1. La2 Mn2 O3 Te2 (I4/mmm, no. 139), on the lattice of La2Mn2O3Se2: TASK magnetic moment per atom 0.00 Bohr magnetons per atom